Ba2SrUO6 in I4/mmm, no. 139, no spin by hybrid DFT (HSE06) → atomic volume 17.7 A^3/atom
Li2CaHf2N4 in R-3m, (0001) surface by DFT (r2SCAN) → surface energy 0.53 J m-2